## Cu$_{2}$AgPS$_{4}$ (Pmn2$_{1}$), Ca substitutional on Ag (Ca$_\text{Ag}$), 1-in-4 replacement
HSE06 results
remark: doubtful: it includes the strain energy of another functional's geometry
substitution energy E$_{sub}$: -1.77 eV

## Sn$_{2}$Ba$_{2}$S$_{3}$O$_{3}$ (Fmmm)
HSE06 results
computed E$_{gap}$: 0.00 eV

## Ru$_{2}$TaTi$_{3}$ (P4/mmm), Zr substitutional on Ta (Zr$_\text{Ta}$), 1-in-4 replacement
PBEsol+DMFT results
maximum long-time d-shell magnetic moment in the paramagnetic phase: 0.084 μ_B
maximum short-time (τ = 0) d-shell moment: 1.593 μ_B

## Ni$_{2}$MoTi$_{3}$ (P4/mmm)
EAM (force field) results
remark: doubtful: it relaxed to a cell whose proportions differ from the given one's by over 8%; without LO-TO splitting
highest Γ-point phonon frequency: 264 cm⁻¹

## Cd$_{2}$BaCs$_{2}$S$_{4}$ (C2/m)
HSE06 results
formation energy per atom: -1.28 eV atom⁻¹

## NiTeO (P4/nmm), Cu substitutional on Ni (Cu$_\text{Ni}$), 1-in-8 replacement
GGA-PBEsol results
substitution energy E$_{sub}$: 0.02 eV

## CoTi$_{4}$Zr(110) slab (P4/mmm), thickness t = 6.3 Å
SevenNet-l3i5 (machine-learned potential) results
surface energy: 1.32 J m-2

## NbNi2Si2 (I4/mmm), neutral Nb-on-Si antisite, 25-atom cell
r2SCAN+rVV10 results
electronic density of states near the Fermi level (within about 0.4 eV): 0.493 states/eV per atom

## Ta$_{5}$Ti$_{2}$ (I4/mmm)
SevenNet-l3i5 (machine-learned potential) results
K$_{0}$: 146 GPa

## ScTiCu4GaAl (P4/mmm), Sn substituting for Al, 1 in 4
r²SCAN results
a-axis length: 4.278 Å
cell length c: 6.158 Å
mean dopant-site bond length (CN = 8): 2.683 Å
change in cell volume per atom: 1.467 %

## Cu2ZnGeTe4 (I-4)
HISS results
remark: doubtful
computed largest spacing between adjacent energy levels near the Fermi level: 1.151 eV
computed energy separation between the highest filled and lowest empty states: 1.151 eV

## Hf2TiMoN2 (Amm2)
HISS results
computed E$_{gap}$: 0.00 eV

## Zn$_{3}$Mg$_{5}$O$_{8}$ (P2/m), neutral O vacancy defect (Vac$_\text{O}$) (site 2 of 4), 32-atom supercell
HSE06 results
computed largest spacing between adjacent energy levels near the Fermi level: 2.953 eV
computed energy separation between the highest filled and lowest empty states: 2.953 eV

## zinc tungstate (ZnWO$_{4}$) (P2$_{1}$/c), (010)-oriented surface, thickness t = 9.3 Å
HSE06 results
remark: doubtful: the cells may differ in a second way, such as a distortion that only some of them made, so their differences needn't come from the stated change
computed E$_{gap}$: 4.57 eV

## Ga2SeTe2 (Cc), As substituting for Se, 1 in 6
PBEsol+D3 results
net spin magnetisation per cell: 0.999 μ_B
largest local magnetic moment (spin contribution): 0.273 μ_B

## NbMnRh6 (P4/mmm), neutral Rh vacancy (site 2 of 2), 32-atom cell
r²SCAN results
average outward breathing displacement of the defect's nearest neighbours: -0.022 Å
largest displacement of a host atom: 0.087 Å